First-principles data

Compound & Symmetry & Functional & Remark & E_f [eV atom⁻¹] \\
\hline
In4PAsSb2 & Cm & MACE-MPA-0 (machine-learned potential) & - & -0.14 \\
half-Heusler TiRhBi & - & RPA@r2SCAN & - & -0.58 \\
tetragonal LaZr₂Ir₂ & No. 139 & PET-MAD-S 1.6 (machine-learned potential) & - & -0.82 \\
cubic Hf₂PdGa & No. 225 & PET-MAD-S 1.6 (machine-learned potential) & - & -0.45 \\
orthorhombic Zr₃Ru₆Sn₂Ge & No. 71 & PET-OMat-S (machine-learned potential) & - & -0.57 \\
PdPt5 & C2/m & AM05 & doubtful: it includes the strain energy of another functional's geometry & -0.01 \\
monoclinic Ta₂VCo₂Ni & No. 12 & optPBE-vdW & - & -0.26 \\
Na4OBrI & I4mm & HSE & - & -1.46 \\
orthorhombic BaSrPt₂Ga₂Sn₄ & No. 38 & PET-OMat-S (machine-learned potential) & - & -0.66 \\
trigonal CaCr₂As₂ & No. 164 & SCAN & not the ground state; doubtful: it includes the strain energy of another functional's geometry & -0.71 \\
orthorhombic SnGe₃Si & No. 44 & r²SCAN & - & 0.06 \\
trigonal TaNb₄VC₃ & No. 156 & HSE & doubtful: it includes the strain energy of another functional's geometry & -0.65 \\